DFT results

Compound & Symmetry & Case & Method & Remark & Result \\
\hline
YSnF7 & P21/c & holes & r2SCAN + spin-orbit coupling & The holes are so heavy that they may hop rather than move in bands, which the calculation assumes & S at carrier concentration 1e+18 cm⁻³ and T = 900 K 880 μV/K; S at carrier concentration 1e+19 cm⁻³ and T = 900 K 682 μV/K; S at carrier concentration 1e+20 cm⁻³ and T = 900 K 484 μV/K; S at carrier concentration 1e+21 cm⁻³ and T = 900 K 288 μV/K \\
ordered YAgTe0.5Se1.5 & No. 8 & free carriers (electrons) & HSE06 + spin-orbit coupling & - & S at carrier concentration 1e+18 cm⁻³ and T = 900 K -598 μV/K; S at carrier concentration 1e+19 cm⁻³ and T = 900 K -401 μV/K; S at carrier concentration 1e+20 cm⁻³ and T = 900 K -220 μV/K; S at carrier concentration 1e+21 cm⁻³ and T = 900 K -112 μV/K \\
PKU-5 (Al4B6O15) & - & electrons & r2SCAN + spin-orbit coupling & - & S at carrier concentration 1e+18 cm⁻³ and T = 900 K -573 μV/K; S at carrier concentration 1e+19 cm⁻³ and T = 900 K -375 μV/K; S at carrier concentration 1e+20 cm⁻³ and T = 900 K -188 μV/K; S at carrier concentration 1e+21 cm⁻³ and T = 900 K -46 μV/K \\
Bi2Cu2O2TeSe & No. 99 & p-type transport & r2SCAN + spin-orbit coupling & The undoped crystal's own electrons and holes change the coefficient by 10 μV/K or more up to 10²⁰ per cm³ at 300 K, up to 10²⁰ at 600 K and up to 10²¹ at 900 K, and the second set's often at heavier doping and lower temperature too. Those values, of which some even have their sign reversed, hang on the gap, and on giving electrons and holes the same relaxation time. r2SCAN usually makes a gap too narrow. HSE06 gives these bands a gap of 0.25 eV & S at carrier concentration 1e+18 cm⁻³ and T = 900 K -15 μV/K; S at carrier concentration 1e+19 cm⁻³ and T = 900 K -10 μV/K; S at carrier concentration 1e+20 cm⁻³ and T = 900 K 38 μV/K; S at carrier concentration 1e+21 cm⁻³ and T = 900 K 126 μV/K \\
Zn(NH3)2Se4 & No. 4 & free carriers (electrons) & HSE06 + spin-orbit coupling & - & S at carrier concentration 1e+18 cm⁻³ and T = 900 K -648 μV/K; S at carrier concentration 1e+19 cm⁻³ and T = 900 K -450 μV/K; S at carrier concentration 1e+20 cm⁻³ and T = 900 K -254 μV/K; S at carrier concentration 1e+21 cm⁻³ and T = 900 K -93 μV/K \\
PtSeO3 & P21/m & holes & r2SCAN + spin-orbit coupling & - & S at carrier concentration 1e+18 cm⁻³ and T = 900 K 814 μV/K; S at carrier concentration 1e+19 cm⁻³ and T = 900 K 615 μV/K; S at carrier concentration 1e+20 cm⁻³ and T = 900 K 417 μV/K; S at carrier concentration 1e+21 cm⁻³ and T = 900 K 221 μV/K \\
Bi(BF4)3 & No. 176 & free carriers (electrons) & r2SCAN + spin-orbit coupling & The electrons are so heavy that they may hop rather than move in bands, which the calculation assumes & S at carrier concentration 1e+18 cm⁻³ and T = 900 K -789 μV/K; S at carrier concentration 1e+19 cm⁻³ and T = 900 K -590 μV/K; S at carrier concentration 1e+20 cm⁻³ and T = 900 K -391 μV/K; S at carrier concentration 1e+21 cm⁻³ and T = 900 K -184 μV/K \\
ordered Sn0.25Ge0.75Te & No. 31 & p-type transport & HSE06 + spin-orbit coupling & - & S at carrier concentration 1e+18 cm⁻³ and T = 900 K 265 μV/K; S at carrier concentration 1e+19 cm⁻³ and T = 900 K 425 μV/K; S at carrier concentration 1e+20 cm⁻³ and T = 900 K 261 μV/K; S at carrier concentration 1e+21 cm⁻³ and T = 900 K 104 μV/K \\
MgTiN2 & R-3m & electrons & r2SCAN + spin-orbit coupling & The undoped crystal's own electrons and holes change the coefficient by 10 μV/K or more up to 10¹⁸ per cm³ at 600 K and up to 10¹⁹ at 900 K, and the second set's often at heavier doping and lower temperature too. Those values hang on the gap, and on giving electrons and holes the same relaxation time. r2SCAN usually makes a gap too narrow. HSE06 gives these bands a gap of 1.27 eV & S at carrier concentration 1e+18 cm⁻³ and T = 900 K -118 μV/K; S at carrier concentration 1e+19 cm⁻³ and T = 900 K -394 μV/K; S at carrier concentration 1e+20 cm⁻³ and T = 900 K -282 μV/K; S at carrier concentration 1e+21 cm⁻³ and T = 900 K -116 μV/K \\
NaSr2IO6 & P21/c & holes & r2SCAN + spin-orbit coupling & The holes are so heavy that they may hop rather than move in bands, which the calculation assumes & S at carrier concentration 1e+18 cm⁻³ and T = 900 K 890 μV/K; S at carrier concentration 1e+19 cm⁻³ and T = 900 K 692 μV/K; S at carrier concentration 1e+20 cm⁻³ and T = 900 K 494 μV/K; S at carrier concentration 1e+21 cm⁻³ and T = 900 K 296 μV/K \\
BiCuOSe & No. 129 & free carriers (electrons) & HSE06 + spin-orbit coupling & - & S at carrier concentration 1e+18 cm⁻³ and T = 900 K -325 μV/K; S at carrier concentration 1e+19 cm⁻³ and T = 900 K -338 μV/K; S at carrier concentration 1e+20 cm⁻³ and T = 900 K -186 μV/K \\
CuAlGeS4 & No. 82 & free carriers (electrons) & HSE06 + spin-orbit coupling & - & S at carrier concentration 1e+18 cm⁻³ and T = 900 K -686 μV/K; S at carrier concentration 1e+19 cm⁻³ and T = 900 K -488 μV/K; S at carrier concentration 1e+20 cm⁻³ and T = 900 K -299 μV/K; S at carrier concentration 1e+21 cm⁻³ and T = 900 K -143 μV/K \\
Ca3Sn2O7 & No. 63 & p-type transport & r2SCAN + spin-orbit coupling & - & S at carrier concentration 1e+18 cm⁻³ and T = 900 K 813 μV/K; S at carrier concentration 1e+19 cm⁻³ and T = 900 K 615 μV/K; S at carrier concentration 1e+20 cm⁻³ and T = 900 K 417 μV/K; S at carrier concentration 1e+21 cm⁻³ and T = 900 K 227 μV/K \\
TlBiTe2 & No. 166 & free carriers (electrons) & r2SCAN + spin-orbit coupling & The undoped crystal's own electrons and holes change the coefficient by 10 μV/K or more up to 10¹⁹ per cm³ at 300 K, up to 10¹⁹ at 600 K and up to 10²⁰ at 900 K, and the second set's often at heavier doping and lower temperature too. Those values hang on the gap, and on giving electrons and holes the same relaxation time. r2SCAN usually makes a gap too narrow. HSE06 gives these bands a gap of 0.05 eV & S at carrier concentration 1e+18 cm⁻³ and T = 900 K -10 μV/K; S at carrier concentration 1e+19 cm⁻³ and T = 900 K -37 μV/K; S at carrier concentration 1e+20 cm⁻³ and T = 900 K -153 μV/K; S at carrier concentration 1e+21 cm⁻³ and T = 900 K -86 μV/K \\
BaGeF6 & R-3m & holes & r2SCAN + spin-orbit coupling & - & S at carrier concentration 1e+18 cm⁻³ and T = 900 K 795 μV/K; S at carrier concentration 1e+19 cm⁻³ and T = 900 K 596 μV/K; S at carrier concentration 1e+20 cm⁻³ and T = 900 K 399 μV/K; S at carrier concentration 1e+21 cm⁻³ and T = 900 K 204 μV/K \\
SrCaAgBi & No. 216 & free carriers (electrons) & r2SCAN + spin-orbit coupling & The undoped crystal's own electrons and holes change the coefficient by 10 μV/K or more up to 10¹⁹ per cm³ at 300 K, up to 10²⁰ at 600 K and up to 10²⁰ at 900 K, and the second set's often at heavier doping and lower temperature too. Those values hang on the gap, and on giving electrons and holes the same relaxation time. r2SCAN usually makes a gap too narrow. HSE06 gives these bands a gap of 0.05 eV & S at carrier concentration 1e+18 cm⁻³ and T = 900 K -30 μV/K; S at carrier concentration 1e+19 cm⁻³ and T = 900 K -38 μV/K; S at carrier concentration 1e+20 cm⁻³ and T = 900 K -102 μV/K; S at carrier concentration 1e+21 cm⁻³ and T = 900 K -138 μV/K \\
TiCoP & No. 62 & free carriers (electrons) & HSE06 + spin-orbit coupling & - & S at carrier concentration 1e+18 cm⁻³ and T = 900 K -18 μV/K; S at carrier concentration 1e+19 cm⁻³ and T = 900 K -18 μV/K; S at carrier concentration 1e+20 cm⁻³ and T = 900 K -22 μV/K; S at carrier concentration 1e+21 cm⁻³ and T = 900 K -48 μV/K \\
Cu2HgGeTe2Se2 & C2 & electrons & HSE06 + spin-orbit coupling & - & S at carrier concentration 1e+18 cm⁻³ and T = 900 K -223 μV/K; S at carrier concentration 1e+19 cm⁻³ and T = 900 K -255 μV/K; S at carrier concentration 1e+20 cm⁻³ and T = 900 K -133 μV/K \\
La6Al2SiS14 & No. 143 & p-type transport & r2SCAN + spin-orbit coupling & - & S at carrier concentration 1e+18 cm⁻³ and T = 900 K 685 μV/K; S at carrier concentration 1e+19 cm⁻³ and T = 900 K 487 μV/K; S at carrier concentration 1e+20 cm⁻³ and T = 900 K 293 μV/K; S at carrier concentration 1e+21 cm⁻³ and T = 900 K 122 μV/K \\
Sr6SeS5 & No. 12 & free carriers (electrons) & HSE06 + spin-orbit coupling & - & S at carrier concentration 1e+18 cm⁻³ and T = 900 K -634 μV/K; S at carrier concentration 1e+19 cm⁻³ and T = 900 K -436 μV/K; S at carrier concentration 1e+20 cm⁻³ and T = 900 K -243 μV/K; S at carrier concentration 1e+21 cm⁻³ and T = 900 K -81 μV/K \\
CsLuW2O8 & No. 13 & free carriers (electrons) & HSE06 + spin-orbit coupling & The electrons are so heavy that they may hop rather than move in bands, which the calculation assumes & S at carrier concentration 1e+18 cm⁻³ and T = 900 K -770 μV/K; S at carrier concentration 1e+19 cm⁻³ and T = 900 K -572 μV/K; S at carrier concentration 1e+20 cm⁻³ and T = 900 K -373 μV/K; S at carrier concentration 1e+21 cm⁻³ and T = 900 K -169 μV/K \\
Nd2O2Se & No. 164 & free carriers (electrons) & hybrid DFT (HSE06) & - & S at carrier concentration 1e+18 cm⁻³ and T = 900 K -634 μV/K; S at carrier concentration 1e+19 cm⁻³ and T = 900 K -436 μV/K; S at carrier concentration 1e+20 cm⁻³ and T = 900 K -244 μV/K; S at carrier concentration 1e+21 cm⁻³ and T = 900 K -95 μV/K \\
Ag2S & No. 63 & free carriers (electrons) & HSE06 + spin-orbit coupling & - & S at carrier concentration 1e+18 cm⁻³ and T = 900 K -576 μV/K; S at carrier concentration 1e+19 cm⁻³ and T = 900 K -381 μV/K; S at carrier concentration 1e+20 cm⁻³ and T = 900 K -205 μV/K; S at carrier concentration 1e+21 cm⁻³ and T = 900 K -103 μV/K \\
marcasite-type FeSe2 & Pnnm & holes & r2SCAN + spin-orbit coupling & The undoped crystal's own electrons and holes change the coefficient by 10 μV/K or more up to 10¹⁸ per cm³ at 600 K and up to 10¹⁹ at 900 K, and the second set's often at heavier doping and lower temperature too. Those values hang on the gap, and on giving electrons and holes the same relaxation time. r2SCAN usually makes a gap too narrow & S at carrier concentration 1e+18 cm⁻³ and T = 900 K 3 μV/K; S at carrier concentration 1e+19 cm⁻³ and T = 900 K 377 μV/K; S at carrier concentration 1e+20 cm⁻³ and T = 900 K 379 μV/K; S at carrier concentration 1e+21 cm⁻³ and T = 900 K 214 μV/K \\
SrYAgSe2S & No. 63 & free carriers (electrons) & r2SCAN + spin-orbit coupling & - & S at carrier concentration 1e+18 cm⁻³ and T = 900 K -608 μV/K; S at carrier concentration 1e+19 cm⁻³ and T = 900 K -410 μV/K; S at carrier concentration 1e+20 cm⁻³ and T = 900 K -222 μV/K; S at carrier concentration 1e+21 cm⁻³ and T = 900 K -80 μV/K \\
LiAlMo2O8 & No. 2 & p-type transport & HSE06 + spin-orbit coupling & The holes are so heavy that they may hop rather than move in bands, which the calculation assumes & S at carrier concentration 1e+18 cm⁻³ and T = 900 K 882 μV/K; S at carrier concentration 1e+19 cm⁻³ and T = 900 K 683 μV/K; S at carrier concentration 1e+20 cm⁻³ and T = 900 K 485 μV/K; S at carrier concentration 1e+21 cm⁻³ and T = 900 K 286 μV/K \\
Sr3SbBO3 & No. 194 & free carriers (electrons) & r2SCAN + spin-orbit coupling & - & S at carrier concentration 1e+18 cm⁻³ and T = 900 K -740 μV/K; S at carrier concentration 1e+19 cm⁻³ and T = 900 K -542 μV/K; S at carrier concentration 1e+20 cm⁻³ and T = 900 K -346 μV/K; S at carrier concentration 1e+21 cm⁻³ and T = 900 K -163 μV/K \\
CaZrN2 & R-3m & holes & HSE06 + spin-orbit coupling & - & S at carrier concentration 1e+18 cm⁻³ and T = 900 K 631 μV/K; S at carrier concentration 1e+19 cm⁻³ and T = 900 K 434 μV/K; S at carrier concentration 1e+20 cm⁻³ and T = 900 K 246 μV/K; S at carrier concentration 1e+21 cm⁻³ and T = 900 K 115 μV/K \\
PdF4 & No. 43 & p-type transport & HSE06 + spin-orbit coupling & The holes are so heavy that they may hop rather than move in bands, which the calculation assumes & S at carrier concentration 1e+18 cm⁻³ and T = 900 K 879 μV/K; S at carrier concentration 1e+19 cm⁻³ and T = 900 K 681 μV/K; S at carrier concentration 1e+20 cm⁻³ and T = 900 K 482 μV/K; S at carrier concentration 1e+21 cm⁻³ and T = 900 K 284 μV/K \\
Ba2TaO3N & Cmcm & holes & r2SCAN + spin-orbit coupling & - & S at carrier concentration 1e+18 cm⁻³ and T = 900 K 626 μV/K; S at carrier concentration 1e+19 cm⁻³ and T = 900 K 429 μV/K; S at carrier concentration 1e+20 cm⁻³ and T = 900 K 232 μV/K; S at carrier concentration 1e+21 cm⁻³ and T = 900 K 61 μV/K \\
marcasite-type OsTe2 & - & p-type transport & r2SCAN + spin-orbit coupling & The undoped crystal's own electrons and holes change the coefficient by 10 μV/K or more up to 10¹⁹ per cm³ at 900 K, and the second set's often at heavier doping and lower temperature too. Those values hang on the gap, and on giving electrons and holes the same relaxation time. r2SCAN usually makes a gap too narrow. HSE06 gives these bands a gap of 1.07 eV & S at carrier concentration 1e+18 cm⁻³ and T = 900 K 92 μV/K; S at carrier concentration 1e+19 cm⁻³ and T = 900 K 467 μV/K; S at carrier concentration 1e+20 cm⁻³ and T = 900 K 316 μV/K; S at carrier concentration 1e+21 cm⁻³ and T = 900 K 166 μV/K \\
KLiBeF4 & No. 173 & free carriers (electrons) & HSE06 + spin-orbit coupling & - & S at carrier concentration 1e+18 cm⁻³ and T = 900 K -581 μV/K; S at carrier concentration 1e+19 cm⁻³ and T = 900 K -384 μV/K; S at carrier concentration 1e+20 cm⁻³ and T = 900 K -195 μV/K \\